Simulation summary

At the transition-state theory on r²SCAN+rVV10 level, the etch step (*O)SiF3 + HF(g) + HF(g) → *OH + HF(g) + SiF4(g) (HF breaking the last Si-O back bond, with a second HF as the proton's relay; once the site has reacted with 2 HF) on a-SiO2 (1.4 free OH nm⁻²) (at the Si that starts bonded to F at 1.56, F at 1.57, F at 1.58 and O at 1.59 Å, whose 1.59 Å bond breaks, 1.45 nm² cell) (remark: this method missed its lab check on barriers; a lower path may exist; one patch of a glass that a learned potential made; one site of one small amorphous model; the barrier may be largely the molecule's release from another site; the surface is metastable, as it has a lower form) shows a log10 k (k in s⁻¹, reaction from the adsorbed state, 25 °C) of -9.7, a log10 k (k in s⁻¹, reaction from the adsorbed state, 250 °C) of -0.3 and a log10 k (k in s⁻¹, reaction from the adsorbed state, 600 °C) of 4.8.